{"formula": "trigonal Eu1 Mg2 Sb2", "sg": "P-3m1, #164", "case": "151Eu Mössbauer spectrum", "xc": "r2SCAN+rVV10", "isomeric shift of Eu referred to EuF3 [mm/s]": -12.0, "nuclear quadrupole coupling constant of europium [mm/s]": -0.26, "electric field gradient Vzz at Eu [×10²¹ V/m²]": -0.21, "ηQ(Eu)": 0.00}
{"formula": "EuMgNiH4", "sg": "P213", "case": "151Eu Mössbauer spectrum", "xc": "DFT (r2SCAN)", "isomeric shift of Eu referred to EuF3 [mm/s]": -11.6, "nuclear quadrupole coupling constant of europium [mm/s]": 20.77, "electric field gradient Vzz at Eu [×10²¹ V/m²]": 16.5, "ηQ(Eu)": 0.00}
{"formula": "Eu3Ir4Ge4", "sg": "I-43m", "case": "151Eu Mössbauer spectrum", "xc": "DFT (r2SCAN)", "isomeric shift of Eu referred to EuF3 [mm/s]": -8.4, "nuclear quadrupole coupling constant of europium [mm/s]": -41.36, "electric field gradient Vzz at Eu [×10²¹ V/m²]": -32.9}
{"formula": "monoclinic Al2 Ca1 Eu2 Ge4", "sg": "C2/m, #12", "case": "151Eu Mössbauer spectrum", "xc": "DFT (r2SCAN)", "isomeric shift of Eu referred to EuF3 [mm/s]": -9.3, "nuclear quadrupole coupling constant of europium [mm/s]": -6.85, "electric field gradient Vzz at Eu [×10²¹ V/m²]": -5.45, "ηQ(Eu)": 0.67}
{"formula": "triclinic Eu1 Li1 O9 P3", "sg": "P-1, #2", "case": "151Eu Mössbauer spectrum", "xc": "DFT (r2SCAN)", "isomeric shift of Eu referred to EuF3 [mm/s]": -15.0, "nuclear quadrupole coupling constant of europium [mm/s]": 20.63, "electric field gradient Vzz at Eu [×10²¹ V/m²]": 16.4, "ηQ(Eu)": 0.18}
{"formula": "SrEuTe2", "sg": "R-3m", "case": "151Eu Mössbauer spectrum", "xc": "r2SCAN+rVV10", "isomeric shift of Eu referred to EuF3 [mm/s]": -12.4, "nuclear quadrupole coupling constant of europium [mm/s]": 0.38, "electric field gradient Vzz at Eu [×10²¹ V/m²]": 0.30, "ηQ(Eu)": 0.00}
{"formula": "monoclinic Eu1 Na1 O12 P4", "sg": "P21/c, #14", "case": "151Eu Mössbauer spectrum", "xc": "DFT (r2SCAN)", "isomeric shift of Eu referred to EuF3 [mm/s]": 1.3}
{"formula": "monoclinic Eu1 Ga1 O12 Rb2 Si4", "sg": "C2/c, #15", "case": "151Eu Mössbauer spectrum", "xc": "DFT (r2SCAN)", "isomeric shift of Eu referred to EuF3 [mm/s]": 1.5}
{"formula": "monoclinic Eu1 Ge2 I6", "sg": "C2/m, #12", "case": "151Eu Mössbauer spectrum", "xc": "r2SCAN+rVV10", "isomeric shift of Eu referred to EuF3 [mm/s]": -12.7, "nuclear quadrupole coupling constant of europium [mm/s]": -4.68, "electric field gradient Vzz at Eu [×10²¹ V/m²]": -3.72, "ηQ(Eu)": 0.60}
{"formula": "orthorhombic B1 Eu1 S4 Sb1", "sg": "Pnma, #62", "case": "151Eu Mössbauer spectrum", "xc": "DFT (r2SCAN)", "isomeric shift of Eu referred to EuF3 [mm/s]": -13.6, "nuclear quadrupole coupling constant of europium [mm/s]": -5.13, "electric field gradient Vzz at Eu [×10²¹ V/m²]": -4.08, "ηQ(Eu)": 0.69}
{"formula": "trigonal Eu1 Li2 O4 Si1", "sg": "P3121, #152", "case": "151Eu Mössbauer spectrum", "xc": "DFT (r2SCAN)", "isomeric shift of Eu referred to EuF3 [mm/s]": -13.5, "nuclear quadrupole coupling constant of europium [mm/s]": -16.31, "electric field gradient Vzz at Eu [×10²¹ V/m²]": -13.0, "ηQ(Eu)": 0.93}
{"formula": "orthorhombic Eu2 Na3 Sb3 Sr1", "sg": "Amm2, #38", "case": "151Eu Mössbauer spectrum", "xc": "r2SCAN+rVV10", "isomeric shift of Eu referred to EuF3 [mm/s]": -11.5, "nuclear quadrupole coupling constant of europium [mm/s]": 12.85, "electric field gradient Vzz at Eu [×10²¹ V/m²]": 10.2, "ηQ(Eu)": 0.05}
{"formula": "cubic Ag1 Br6 Eu1 Fr2", "sg": "Fm-3m, #225", "case": "151Eu Mössbauer spectrum", "xc": "r2SCAN+rVV10", "isomeric shift of Eu referred to EuF3 [mm/s]": -3.5}
{"formula": "orthorhombic Eu1 H5 Mn1", "sg": "Pnma, #62", "case": "151Eu Mössbauer spectrum", "xc": "DFT (r2SCAN)", "isomeric shift of Eu referred to EuF3 [mm/s]": -9.6, "nuclear quadrupole coupling constant of europium [mm/s]": 6.06, "electric field gradient Vzz at Eu [×10²¹ V/m²]": 4.82, "ηQ(Eu)": 0.29}
{"formula": "cubic Eu1 H3 Ni1", "sg": "Pm-3m, #221", "case": "151Eu Mössbauer spectrum", "xc": "DFT (r2SCAN)", "isomeric shift of Eu referred to EuF3 [mm/s]": -9.4, "nuclear quadrupole coupling constant of europium [mm/s]": 0.00}
{"formula": "orthorhombic Ce1 Cu1 Eu1 Se2 Te1", "sg": "Cmcm, #63", "case": "151Eu Mössbauer spectrum", "xc": "r2SCAN+rVV10", "isomeric shift of Eu referred to EuF3 [mm/s]": -12.4, "nuclear quadrupole coupling constant of europium [mm/s]": -10.05, "electric field gradient Vzz at Eu [×10²¹ V/m²]": -8.00, "ηQ(Eu)": 0.02}